Au2MgSrSi2 [#164] was studied in DFT-r2SCAN, where its energy of formation equals -0.52 eV/atom. Cu6La2P5 [#139] was studied in DFT-r2SCAN, where its energy of formation equals -0.67 eV/atom. Within DFT-r2SCAN, SnZnP4O12 [#15] is found to have an energy of formation of -2.11 eV/atom. Bi4Ba5 [#64] was studied in r2SCAN+rVV10, where its energy of formation equals -1.19 eV/atom.